{"formula": "an SnS-type monolayer of PbSnSeTe (Sn and Se above, Pb and Te below)", "case": "uniform polarization reversal at fixed lattice", "xc": "r2SCAN", "remark": "not checked against measurements", "barrier to polarisation reversal [meV per 4-atom cell]": 94.04}